Simulation summary

Task: estimate the r²SCAN result for Cu₃Al (Pmmm, #47).
Answer: second-order elastic constant C11 197 GPa, second-order elastic constant C12 152 GPa, second-order elastic constant C13 97.3 GPa, second-order elastic constant C22 152 GPa, second-order elastic constant C23 141 GPa and second-order elastic constant C33 218 GPa

Q: What does r²SCAN give for Pd3PtSi4 (Pm)?
A: The second-order elastic constant C44 is 86.8 GPa, the second-order elastic constant C55 is 102 GPa, the second-order elastic constant C66 is 77.7 GPa, the second-order elastic constant C15 is 0.6 GPa, the second-order elastic constant C25 is 1.9 GPa and the second-order elastic constant C35 is 1.0 GPa.